DFT results

We ran r²SCAN+rVV10 with the gap of HSE06, with independent particles on SbOCl (space group R-3) and found that its k (film, λ = 193 nm) is 1.31 and its thin-film refractive index (n) at λ = 193 nm is 2.17. When the (011) surface of Pb3Bi2Te6 (space group Fddd) is calculated with r²SCAN+rVV10, the specific surface energy is 0.3 J/m². When Ga5La3O12 (space group Ia-3d, #230) (wavelength: 213, thickness: 1200, diameter: 40, bias: 3, gap: HSE06, bands: semilocal, shift: 0.72) is calculated with AMSET (on r²SCAN's bands) (remark: with an input set by hand), the photodiode electron mobility μn is 122.1 cm2/V·s and the photodiode hole mobility μh is 4.3 cm2/V·s. When Sn2In2Te3 (space group R-3m, #166) is calculated with r²SCAN+rVV10, the E_f is -0.2 eV/atom. We ran r²SCAN+rVV10 on the (103) surface of CsZnInAs2 (space group P42/mmc) and found that its specific surface energy is 0.5 J/m². We ran DFT (r2SCAN) on Mg4P6N12Te (space group R3m, #160) and found that its E_f is -0.9 eV/atom. When Zn2AuScO4 (space group P-3m1) (temperature: 300) is calculated with Boltzmann equation in PET-MAD, on a structure that the potential relaxed and DFT didn't, the directionally averaged lattice contribution to the thermal conductivity at room temperature (MLFF + BTE) is 14.94 W/m-K, the largest eigenvalue of the κl tensor at room temperature (MLIP + BTE) is 18.33 W/m-K, the min. principal κL (300 K, BTE, MLIP) is 8.17 W/m-K, the lattice thermal conductivity anisotropy ratio κ_max/κ_min at room temperature (BTE, machine-learned potential) is 2.24, the mean lattice contribution to the thermal conductivity at room temperature with all elements monoisotopic (Boltzmann equation, machine-learnt potential) is 15.45 W/m-K and the mode-averaged relative phonon linewidth ⟨Γ/ω⟩ (MLFF + BTE, 300 K) is 1.26 %. When CrNa3F6 (space group Ia-3, #206) is calculated with hybrid DFT (HSE06) (remark: the magnetic order is undecided), the net magnetic moment μ is 0.3 μB per atom. When V3Ta3Ti2O16 (space group P-1, #2) is calculated with DFT (r2SCAN), the ρ is 6.66 g/cc, the ΔE vs. competing phases is 9 meV/atom and the E_coh per atom is 6.87 eV/atom. We ran r²SCAN+rVV10 on the (010) surface of Ba6Ag2Zn (space group Fmmm) and found that its electron work function is 2.9 eV. We ran DD-r²SCANH with spin-orbit coupling on VTaCu2Ag2Cs2Te8 (space group P2, #3) and found that its calculated band-gap energy is 1.5 eV. We ran DFT (r2SCAN) on VCuTlCs2Te4 (space group C2, #5) and found that its ρ is 4.91 g/cc, its ΔE vs. competing phases is 38 meV/atom, its E_coh per atom is 3.04 eV/atom and its Fermi-level density of states is 0.32 per eV per atom. When Sc3ZnH4 (space group P4/mmm) is calculated with DFT (r2SCAN), the E_f is -0.7 eV/atom. We ran DFT (r2SCAN) on Rh3Ta3Sb4 (space group I-43d, #220) and found that its static k value is 101. We ran DFT (r2SCAN) on Ti5Ge3 (space group P63/mcm, #193) and found that its blueshift of the highest-frequency Raman-active mode under 1% linear compression is 14.6 cm^-1. When YCl3 (space group R-3c, #167) is calculated with DFT (r2SCAN), the energy of the next band above the CBM at the same k-point, relative to the CBM is 0.09 eV, the minimum splitting between the top two valence bands near the VBM is 0.00 eV, the mh* along the lightest direction is 3.68 m_0, the effective hole mass mh* along the direction of largest mass is 4.33 m_0, the absolute VBM offset between spin channels is 0.00 eV and the vertical energy spacing from the valence band edge to the next band below is 0.03 eV.